the gas-phase dissociative ionization e⁻ + As(iPr)Cl2 → As(iPr)Cl + Cl⁺ + 2 e⁻ was studied in ωB97M-V//ωB97X-D3(BJ) (remark: not checked against measurements), where its thermochemical reaction threshold ΔE(0 K) equals 16.32 eV. interstitial F in amorphous In-Ga-Zn oxide (In:Ga:Zn = 1:1:4) (at a site where it rests at charge -1 as a fluoride ion, with F bonded to Zn at 2.24 Å, In at 2.28 Å, In at 2.32 Å, In at 2.59 Å, Fermi level at the conduction band minimum, against ½F2) was studied in r2SCAN meta-GGA (remark: a learned potential made the glass; not checked against measurements; one site in one model), where its E^f (q = -1) equals -3.03 eV. Within rev-vdW-DF2, Ta(CH₃O)₃ on the Si-terminated (10-12) surface of TaSi₂ (remark: the surface itself rearranges) is found to have a shortest Ta-Si distance (adsorbate Ta, surface Si) of 2.59 Å, a shortest Ta-Ta bond length at the adsorbate/surface interface of 2.96 Å, a shortest O-Ta distance (adsorbate O, surface Ta) of 2.17 Å, a longest Ta-O bond length in the adsorbate of 2.10 Å and a longest C-O bond length in the adsorbate of 1.44 Å. Au on the Hf site in monoclinic hafnium oxide (P2₁/c) (net spin 0 μB at charge +1 and 1 μB at charge 0, in a metastable form at charge 0) was studied in HSE06 hybrid DFT (remark: one charge is never the lowest (negative U); the host also self-traps holes; such barriers missed their lab check, and real ones can be far lower), where its height of the crossing point above the initial-state minimum in the configuration coordinate diagram, hole capture at q = 0 equals 0.05 eV and its Marcus-theory energy barrier to hole capture, initial charge 0 equals 0.03 eV. Within B2GP-PLYP-D3(BJ)//ωB97X-D3(BJ), the gas-phase dissociation SiMe(NCO) → SiMe + NCO (remark: not checked against measurements) is found to have a bond strength (BDE, 0 K) of 4.91 eV. 2H-phase WSe₂ (P63/mmc) with 3.12% V-for-W substitution (dopant concentration 5.0×10²⁰ cm⁻³) (bulk layered crystal, periodic array of neutral dopants, at the undoped r2SCAN+rVV10 lattice, no spin-orbit coupling) was studied in LAK on r2SCAN+rVV10 geometries (remark: not checked against measurements), where its dopant scattering strength for holes 0.27 eV from the band edge at scattering vector 0.95 Å⁻¹, as rms matrix element times cell volume equals 48 eV Å³. An H atom (neighbours Zn at 1.67 Å (which has 3 O), In at 1.84 Å (5 O); nearest O at 2.46 and 2.65 Å) at an O vacancy holding one H (charge -1; as H on metal; the missing O was bonded to 1 In and 3 Zn; nearest metals Zn at 1.6 Å, Zn at 1.8 Å, In at 2.0 Å, Zn at 2.2 Å and Zn at 3.1 Å) in amorphous In-Ga-Zn-O (In:Ga:Zn = 5:1:6) was studied in HSE06 on r2SCAN geometries (remark: such values missed their lab check, which had only other elements; a learned potential made the glass; it may ionize in a larger cell; metals trap two of the electrons, and in HSE06 such forms are almost never as stable as charge +1), where its ²H QCC (C_Q) equals 0.079 MHz and its η (EFG) equals 0.23. interstitial H in a non-crystalline In-Ga-Zn mixed oxide (In:Ga:Zn = 2:1:2 by moles of metal) was studied in HSE06 (relaxed in HSE06) (remark: a learned potential made the glass; not checked against measurements; the RPA puts such levels lower in energy; some of its traps are shallow in r2SCAN, and may ionise in a larger cell), where its SD of the (+1/-1) CTL over sites equals 0.24 eV and its standard deviation among sites of the charge-state transition level (+1/-1), after any energetically downhill hop in either charge state equals 0.23 eV. loss of a C atom from CHCH(C)O* to the Mo(111) surface, leaving CHCHO* + C* was studied in rev-vdW-DF2 (remark: not checked against measurements), where its Δ_rE for separately adsorbed species equals 0.22 eV. Ba substituting for Mo in free-standing monolayer 2H-MoS₂ was studied in r2SCAN+rVV10 with spin–orbit coupling (remark: the same atoms are lower as another defect; such values missed their lab check), where its transition level ε(+/0) measured from the VBM equals 0.07 eV, its transition level ε(+/0) measured down from the CBM equals 1.66 eV, its absolute (+1/0) transition level (vacuum level = 0) equals -6.06 eV, its transition level ε(0/−) measured from the VBM equals 1.02 eV, its transition level ε(0/−) measured down from the CBM equals 0.71 eV and its absolute (0/-1) transition level (vacuum level = 0) equals -5.10 eV. the gas-phase protonolysis TS for WOF₄ + N₂H₄ → WO(NH₂NH)F₃ + HF (singlet path) was studied in ωB97X-D3(BJ), where its magnitude of the imaginary wavenumber equals 507 cm-1 and its overall charge on the first reactant's atoms by Hirshfeld (stockholder) partitioning equals -0.39 e. an O vacancy near the interface of amorphous Al2O3 on amorphous InGaZn4O7 (0.2 Å into the amorphous InGaZn4O7 from interface 2, at a site bonded to 1 Al + 1 In + 1 Zn, Fermi level at the VBM of amorphous InGaZn4O7, against O2 molecules) was studied in r2SCAN meta-GGA (remark: one site in one model; not checked against measurements), where its defect formation energy E_f for q = +1 equals 2.83 eV and its defect formation energy E_f for q = 0 equals 4.20 eV. the electron-induced dipolar dissociation of gaseous CHFClI into Cl⁻ and CHFI⁺ was studied in B2GP-PLYP-D3(BJ)//ωB97X-D3(BJ) (remark: not checked against measurements), where its thermochemical reaction threshold ΔE(0 K) equals 7.89 eV. the Si-terminated tetragonal WSi₂(112) surface with one Si atom at 4.4 Å depth replaced by Mg was studied in BEEF-vdW on rescaled rev-vdW-DF2 geometries (remark: the same calculation in rev-vdW-DF2 missed its lab check on pure metals), where its E_f(Mg_Si) with respect to solid Mg and Si equals 1.53 eV. the short-circuited Pt/BaTiO₃/Pt heterostructure (tetragonal P4mm film, all layers (001)-oriented) (9 cation planes thick, ending in TiO2, fcc Pt strained to fit the film, abrupt single-domain model, polarity named as it started) was studied in r2SCAN+rVV10 (remark: not checked against measurements; the film is so thin that its interfaces distort its middle; the film lost most of its polarization as it relaxed), where its ε_zz at the film center (relative to bulk at the same in-plane lattice) equals -1.6 %. An O-site vacancy in monoclinic zirconia (in its lowest form at each charge) was studied in HSE06 hybrid DFT (remark: its two charges lie on unlike sites or axes; not checked against measurements), where its transition level ε(+/0) measured from the VBM equals 4.06 eV, its pressure coefficient of ε(+1/0) − E_V equals 3 meV/GPa and its pressure coefficient of E_C − ε(+1/0) equals -6 meV/GPa. atomic O adsorbed on Si0.5Ge0.5(100)-(2×1), with one H on each dimer atom (coverage 0.82 per nm²) was studied in rev-vdW-DF2//r2SCAN+rVV10 (remark: not checked against measurements; one random arrangement of the alloy; a bond of the surface opens), where its adsorption energy, defined as E(adsorbate/surface) − E(surface) − E(free adsorbate) equals -6.52 eV and its adsorption energy per half O₂ molecule consumed, free O₂ as reference equals -3.44 eV. Al(CH₃)F₂(ads) → Al(CH₃)F(ads) + F(ads) on NiAl(110) with mixed Al/Ni termination was studied in harmonic transition-state theory on optB88-vdW//rev-vdW-DF2 (remark: the same calculation in rev-vdW-DF2 missed its lab check on barriers), where its lg(k_fwd/s⁻¹) at 200 °C equals 5.8, its lg(k_fwd/s⁻¹) at 300 °C equals 7.1, its lg(k_fwd/s⁻¹) at 400 °C equals 8.0, its log10 k_b (s⁻¹ per site, unit coverages) at 300 °C equals 12.3 and its log10 of the reactive sticking probability at 300 °C equals 0.0. Pt on Hf's site in HfZrO4 (Pc) (net spin 0 μB at charge -2 and 1 μB at charge -3, in a metastable form at charge -2) was studied in HSE06 hybrid DFT (remark: it has rearranged away from the named sites; one charge is never the lowest (negative U); such values missed their lab check), where its E_rel (q = -2, from the q = -3 geometry) equals 1.78 eV, its dimensionless Huang–Rhys coupling constant S for the defect relaxing in charge state -2 from its charge -3 geometry equals 41, its effective mode energy in charge state -2, one-dimensional -2/-3 configuration coordinate equals 39 meV, its E_rel (q = -3, from the q = -2 geometry) equals 1.69 eV, its dimensionless Huang–Rhys coupling constant S for the defect relaxing in charge state -3 from its charge -2 geometry equals 56 and its effective mode energy in charge state -3, one-dimensional -2/-3 configuration coordinate equals 27 meV. gaseous ZrCl2(OMe)2⁺ (doublet, cation of: dichlorodimethoxozirconium) was studied in ωB97X-D3(BJ), where its θ(O–Zr–O) equals 104 degrees. Within transition-state theory on ωB97M-V//r2SCAN+rVV10, 1-hexyne adsorbed on a-Si₃N₄ with 4.3 NH₂/nm² and 4.3 NH/nm² (1.16 nm² cell, gas at 10 Pa) (remark: not checked against measurements; one patch of a glass that a learned potential made; the slab has a lower form) is found to have a lg θ_eq for molecular adsorption at 250 °C, with no reactions considered of -5.8. CaRh₃B₂ (P6/mmm) (r2SCAN structure) was studied in DFT (PBEsol), where its ballistic-limit conductance per cross-sectional area, current crossing the (0001) plane equals 0.407 ×10¹⁵ S/m², its ballistic-limit conductance per cross-sectional area, current crossing the (10-10) plane equals 0.281 ×10¹⁵ S/m², its ballistic-limit conductance per cross-sectional area, current crossing the (11-20) plane equals 0.294 ×10¹⁵ S/m² and its ballistic-limit conductance per cross-sectional area, current crossing the (10-11) plane equals 0.379 ×10¹⁵ S/m². Within PBE0-D3(BJ)//ωB97X-D3(BJ), the gas-phase dissociative ionization e⁻ + Et2O → OEt + C2H5⁺ + 2 e⁻ (parent molecule: diethyl ether) (remark: a structure keeps a stray imaginary mode) is found to have a thermochemical reaction threshold ΔE(0 K) of 11.53 eV. perovskite BaTiO3 with 1 Ca for Ti and 1 O vacancy in 8 formula units (lowest arrangement found, stress-free, space group P1) was studied in DD-PBE0 on r2SCAN+rVV10 geometries (remark: not checked against measurements; a lower form of the perovskite cell exists; functionals give different space groups), where its calculated band-gap energy equals 4.04 eV.